Calculated properties

When an adsorbed cobalt cluster of 3 atoms on single-layer WS₂ (minimum-energy configuration found, non-reacted with the surface) is calculated with GGA-PBEsol (remark: the same calculation in r2SCAN+rVV10 missed its lab check; rests on an intact structure that is metastable against reacting with the surface), the energy per atom to break the cluster up completely into isolated adatoms on the surface is 0.55 eV, the adatom detachment energy (one atom, final state an isolated adatom) is 1.03 eV, the per-atom energy with the bulk metal as zero is 2.11 eV and the binding energy per atom relative to free atoms (positive = bound) is 3.71 eV.

We ran r²SCAN on a Zn atom (bonded to 3 O; to 4 O without the defect; 1.82 Å from the defect) at an O vacancy (charge 0; the missing O was bonded to 2 Ga and 2 Zn; nearest metals Ga at 1.2 Å, Zn at 1.8 Å, Zn at 1.9 Å, Ga at 2.6 Å and Ga at 2.9 Å) in low-density a-InGaZnO₄ (ρ = 5.53 g/cm³) (remark: such values missed their lab check; a learned potential made the glass) and found that its ⁶⁷Zn C_Q is 15.3 MHz and its η (EFG) is 0.83.

When near-interface oxygen vacancy in a-Al₂O₃/a-InGa₃Zn₂O₈ (2.0 Å into the amorphous Al2O3 from interface 1, total charge +1, reaction: H in the O vacancy → the vacancy + H on a nearby anion) is calculated with HSE06 + transition-state theory with a kT/h prefactor (remark: one path at one site in one model; not checked against measurements), the log10(kf/s⁻¹) with zero-point energy correction at 125 °C is -16.5 and the log10(kf/s⁻¹) with zero-point energy correction at 400 °C is -4.2.

We ran B2GP-PLYP-D3(BJ)//ωB97X-D3(BJ) on the gas-phase dissociative electron attachment e⁻ + SiF3(Me-amd) → SiF3 + Me-amd⁻ (Me-amd: N,N'-dimethylacetamidinato) (remark: not checked against measurements) and found that its thermodynamic threshold energy at 0 K is 3.00 eV.

We ran rev-vdW-DF2 on r²SCAN+rVV10 geometries on one Ar atom in hydrogenated amorphous silicon carbonitride (a-SiCN:H, 39 at.% H, Si₃₆N₂₂C₂₈H₅₄ cell) (remark: not checked against measurements; the glass is a bond-switching model) and found that its solution energy at the most stable site (relative to the free gas, negative if bound, median of 5 cells) is -0.21 eV.

We ran r²SCAN+rVV10 on an adsorbed zinc cluster of 4 atoms on clean AlN(101̄0) (lowest-energy 3D or upright configuration) and found that its shortest intracluster Zn–Zn distance is 2.33 Å, its nearest-neighbor distance to a surface N atom is 2.06 Å, its cluster charge by Bader (QTAIM) partitioning is 0.08 e, its Hirshfeld net spin population N↑ − N↓ of the cluster is 0.0 μ_B and its adhesion energy relative to the free cluster frozen in its supported geometry (positive = bound) is 2.94 eV.

When La₃Nb₂N₆ (I4/mmm) (structure optimized with r2SCAN) is calculated with r²SCAN, the average Fermi velocity is 5.92 ×10⁵ m/s.

When the gas-phase reaction Ta(NtBu)(NEt2)3 + SiH4 → Ta(NtBu)H(NEt2)2 + SiH3(NEt2) is calculated with transition-state theory on ωB97M(2)//ωB97M-V (remark: not checked against measurements; the saddle lies below the separated products), the log10 of the pseudo-first-order rate coefficient (s⁻¹) at 200 °C under 100 Pa of the co-reactant is -5.4, the log10 of the pseudo-first-order rate coefficient (s⁻¹) at 300 °C under 100 Pa of the co-reactant is -4.2 and the log10 of the pseudo-first-order rate coefficient (s⁻¹) at 400 °C under 100 Pa of the co-reactant is -3.4.

When gaseous AsFBr (name: bromofluoroarsenic) is calculated with B2GP-PLYP-D3(BJ)//ωB97X-D3(BJ) (remark: not checked against measurements), the vertical ionization potential is 8.75 eV, the ionization energy (adiabatic) is 8.64 eV and the vertical electron affinity (VEA) is 1.27 eV.

We ran rev-vdW-DF2//r²SCAN+rVV10 on the reaction O-H* + Hf(OtBu)4 → O-Hf(OtBu)3* + tBuOH (Hf(OtBu)4 = tetrakis(tert-butoxo)hafnium) at a full inhibitor layer of acetylacetone (enol) (bound by Hacac + OH* → C5H7O2* + H2O; 3.3 per nm²), less one molecule per cell, on amorphous HfO₂ film surface with an areal OH density of 6.7/nm² (supercell area of 1.19 nm²) (remark: not checked against measurements; a surface atom is drawn up, over an unknown barrier; an unconfirmed saddle; one patch of a glass that a learned potential made) and found that its apparent activation energy relative to the separated reactants is 1.22 eV and its inhibitor-induced shift in transition-state energy (inhibited minus uninhibited surface, each at its best site) is 2.72 eV.

When the reaction MoCl5 → MoCl4* + Cl* at a full inhibitor layer of hexafluoroacetylacetone (enol) (bound by Hhfac → C5HO2F6* + ½ H2; 2.6 per nm²), less one molecule per cell, on clean (110) facet of Mo (1.54 nm² supercell, gas pressure 10 Pa) is calculated with transition-state theory on r²SCAN+rVV10 (remark: not checked against measurements; an upper limit; with estimated vibrations), the log10 of the reaction probability per surface collision at 400 °C is 0.0.

When heavily beryllium-doped InP (F-43m, 1.2×10²¹ dopant atoms/cm³ on 6.25% of the indium sites) (without spin-orbit coupling, r2SCAN+rVV10 cell size and shape kept as before doping, periodically spaced neutral dopants) is calculated with r²SCAN (remark: not checked against measurements), the free-hole-to-acceptor ratio p/NA is 1.

We ran HISS on an O vacancy near the interface of amorphous HfO2 on amorphous InGaZn4O7 (5.4 Å into the amorphous HfO2 from interface 1, total charge +2, reaction: H in the O vacancy + H on a nearby anion → the vacancy + H2) (remark: one path at one site in one model; not checked against measurements) and found that its barrier for the forward reaction is 1.39 eV, its reverse reaction barrier is 0.41 eV and its reaction energy is 0.98 eV.

When the reaction HCl* → Cl* + H* on Si-terminated C54-TiSi2(111) precovered with 7.3 Cl per nm² (A = 1.36 nm²) is calculated with RPBE//rev-vdW-DF2 (remark: the surface itself rearranges; an adsorbed state may be short-lived; the layer has a lower arrangement that the search missed; counts from the reactant's rearranged layer; the top may be too high, as its layer is in a higher form than the reactant's; may include a further rebuilding of the surface), the reverse reaction barrier with respect to separately adsorbed products is 0.88 eV.

We ran transition-state theory with Eckart tunneling on PW6B95-D3(BJ)//ωB97X-D3(BJ) on the gas-phase ligand-exchange reaction HfCl₄ + Si₂H₆ → HfHCl₃ + SiH₃SiH₂Cl (remark: not checked against measurements) and found that its log10 k_HPL at 100 °C (k in cm³/molecule/s) is -28.9, its log10 k_HPL at 200 °C (k in cm³/molecule/s) is -25.8, its log10 k_HPL at 300 °C (k in cm³/molecule/s) is -23.8 and its log10 k_HPL at 400 °C (k in cm³/molecule/s) is -22.4.

When the gas-phase dissociation Hf(OiPr)3 → Hf(OiPr)2 + OiPr is calculated with ωB97M-V//ωB97X-D3(BJ) (remark: not checked against measurements), the bond cleavage energy at 0 K is 4.83 eV.

When the complex formed by a B dopant on a Ga site and a native N interstitial in α-gallium(III) nitride (charge 0, spin 1/2, about Cs symmetry, nucleus: Ga with 4 N at 1.92 to 1.94 Å, 2.97 Å from the atom with the most spin) is calculated with r²SCAN on HSE06 geometries (remark: the isotropic part lacks core polarization; in a test radical the isotropic part was over 25% off the all-electron value), the ⁶⁹Ga isotropic hyperfine coupling is -42.3 MHz and the axial hyperfine coupling constant b of ⁶⁹Ga (with A∥ = a + 2b) is -0.82 MHz.

We ran PBE0-D3(BJ)//ωB97X-D3(BJ) on the gas-phase dissociative electron attachment e⁻ + C6H5Br → Ph + Br⁻ (parent molecule: bromobenzene) (remark: not checked against measurements) and found that its thermodynamic threshold energy at 0 K is 0.22 eV.

When lanthanum-doped wurtzite AlN (8.33% of cation sites) (Al₄₄La₄N₄₈ SQS (one configuration), (0001) film strained biaxially by 0%, homogeneous +P to -P or reverse switching through the layered hexagonal structure) is calculated with r²SCAN+rVV10, the mean displacement of the anion sublattice relative to the cation sublattice is 1.189 Å and the mean effective charge of an anion over its switching displacement is -2.97 e.

When thermal atomic layer deposition of Ni₂Si on the Ni-terminated (100) surface of δ-Ni₂Si (lattice parameters b < a < c) by sequential exposure to Ni(CH₂CHCH₂)₂ and Si₂H₆ (doses: 10 Pa for 2 s then 100 Pa for 10 s, with 5 s purges) is calculated with a mean-field microkinetic model on r²SCAN+rVV10//rev-vdW-DF2 (worse than guessing on published processes) (remark: this model missed its lab check; growth from the precursor alone may be false; the precursor already loosens a ligand as it lands; the model has no sink for the precursor's carbon, so any that stays limits growth; saturation is unsure, as dense layers rebuild the surface; unlimited, CVD-like growth from an endless supply of gas, off the film's composition, with solid C favoured; the amount may depend on the film's assumed reach), the net Ni atom uptake per ALD cycle at 200 °C is 42 atoms/nm², the net Si atom uptake per ALD cycle at 200 °C is 84 atoms/nm², the net Ni atom uptake per ALD cycle at 300 °C is 480 atoms/nm² and the net Si atom uptake per ALD cycle at 300 °C is 950 atoms/nm².

We ran rev-vdW-DF2//r²SCAN+rVV10 on the reaction Li* + F* → Li vacancy + LiF(g) at a top Li atom (originally bonded to 5 F) on LiF(100) (1.18 nm² cell) (remark: not checked against measurements) and found that its desorption energy (E_des) of the etch product is 3.79 eV.

We ran r²SCAN+rVV10 on polar orthorhombic Hf₀.₅Zr₀.₅O₂ (space group 29) with a cation-site Ge fraction of 6.25% ((111) film, in-plane biaxial strain -2%, a single quasi-random Hf₁₅Zr₁₅Ge₂O₆₄ configuration) and found that its Ge effective coordination number is 5.4, its average bond length of Ge is 1.901 Å, its Hf effective coordination number is 6.5, its average bond length of Hf is 2.108 Å, its Zr effective coordination number is 6.6 and its average bond length of Zr is 2.124 Å.

When AuTe₂I (Pmma) (relaxed using the r2SCAN functional, b the shortest axis and a the longest) is calculated with HSE (remark: without dispersion, so weakly bound layers or chains may lie too far apart; its Fermi surface is small, so slight doping could change this greatly), the product of bulk resistivity and electron mean free path for current along a, with constant mean free path is 786 ×10⁻¹⁶ Ω m², the ρ₀λ product along b (constant mean free path approximation) is 256 ×10⁻¹⁶ Ω m², the (ρ₀λ)_c, constant mean free path is 536 ×10⁻¹⁶ Ω m² and the constant-mean-free-path ρλ (harmonic mean over the three principal axes) is 426 ×10⁻¹⁶ Ω m².

When an O atom (in HO4Ru; bonded to H and Ru) of reacted RuO4 (turned into HO4Ru (with H from the slab, on Ru)) on Ru(0001) with one fcc-bound H atom per top-layer Ru atom (coverage 0.99 × 10¹⁴ cm⁻²) is calculated with r²SCAN+rVV10 (remark: other products may be lower), the oxygen–hydrogen bond length is 0.97 Å, the oxygen–ruthenium bond length is 1.88 Å and the Δz above the uppermost heavy atom of the adsorbate-free surface is 3.6 Å.